Calculated properties

## WGa2Ge (P42/mnm)
PBE results
density: 8.30 g/cm³
energy above competing phases: 101 meV/atom
cohesive energy: 4.29 eV/atom
states at Fermi level: 0.32 per eV per atom

## LaAs (lanthanum arsenide) (Pm-3m)
r2SCAN+rVV10 results
density: 6.87 g/cm³
cohesive energy: 5.10 eV/atom
states at Fermi level: 0.265 per eV per atom
lab value: LaAs (Fm-3m): cohesive energy 1039 kJ/mol, or 5.384 eV per atom (heats of formation)

## Li2B2S5 (Cmcm)
r2SCAN+rVV10 results
density: 1.88 g/cm³
energy above competing phases: 30 meV/atom
cohesive energy: 4.29 eV/atom

## MoSi2-type ZnTi<sub>2</sub> (I4/mmm)
r2SCAN results
density: 5.55 g/cm³
energy above competing phases: -5 meV/atom
cohesive energy: 3.79 eV/atom
states at Fermi level: 0.90 per eV per atom

## KBiTi<sub>2</sub>O<sub>6</sub> (potassium bismuth titanium oxide) (P1)
r2SCAN results
density: 5.88 g/cm³
cohesive energy: 5.61 eV/atom
lab value: K0.5Bi0.5TiO3 (alloy, tetragonal, P4mm): density 5.77 g/cm³ (ceramic, 298 K, X-ray density, powder XRD Rietveld)

## ScSr<sub>2</sub>AsO<sub>6</sub> (Fm-3m)
r2SCAN results
density: 5.45 g/cm³
energy above competing phases: 28 meV/atom
cohesive energy: 5.64 eV/atom

## CaSnF<sub>6</sub> (calcium tin fluoride) (R-3)
r2SCAN+rVV10 results
density: 3.79 g/cm³
energy above competing phases: -71 meV/atom
cohesive energy: 4.73 eV/atom

## Ag<sub>2</sub>TmAsS<sub>4</sub> (P2)
r2SCAN results
density: 5.78 g/cm³
energy above competing phases: 54 meV/atom

## ZnKPO<sub>4</sub> (P6<sub>3</sub>)
r2SCAN results
density: 3.23 g/cm³
energy above competing phases: 8 meV/atom
cohesive energy: 4.75 eV/atom

## Li<sub>2</sub>GeWO<sub>6</sub> (P312)
r2SCAN results
density: 6.91 g/cm³
cohesive energy: 5.33 eV/atom

## K<sub>2</sub>NbO<sub>4</sub>H (Cc)
r2SCAN results
density: 3.70 g/cm³
energy above competing phases: -11 meV/atom
cohesive energy: 5.01 eV/atom

## SrMg<sub>2</sub>As<sub>2</sub> (strontium magnesium arsenide) (P-3m1)
r2SCAN+rVV10 results
density: 3.83 g/cm³
energy above competing phases: -130 meV/atom
cohesive energy: 3.50 eV/atom